Calculated properties

| Compound | System | Theory | Remark | Core-level O 1s binding-energy shift (relative to its element's mean in the defect-free film) [eV] |
|---|---|---|---|---|
| low-density amorphous InGaZnO4 (5.24 g/cm³) | O atom (neighbours Ga at 1.83 Å (which has 4 O), Zn at 2.02 Å (4 O), In at 2.08 Å (5 O); 2.63 Å from the defect) at interstitial H (charge -1; as H on metal; nearest metals Ga at 1.5 Å, Ga at 2.8 Å, Zn at 3.0 Å, Ga at 3.1 Å and Zn at 3.7 Å) | r²SCAN ΔSCF | not checked against measurements; a learned potential made the glass; usually not the lowest form at this charge; without the cell's charged background, about 0.2 eV higher per unit of positive charge | -0.41 |